With an independent-particle absorption spectrum with spin-orbit coupling (PBE, with HSE06's shift), we obtain for YBi2O4Cl (P4/mmm, tetragonal) (gap: HSE06, wavelength: 589, thickness: 500) a calculated height of the onset of absorption above the band gap with spin-orbit coupling of 0.49 eV, a spread of the onset of absorption between polarisations with spin-orbit coupling of 0.46 eV, an absorption coefficient at 589 nm with spin-orbit coupling of 0.00 per μm, a limiting solar efficiency of a film 500 nm thick with spin-orbit coupling of 6.4 %, a refractive index at 589 nm with spin-orbit coupling of 2.43 and a birefringence at 589 nm with spin-orbit coupling of 0.132.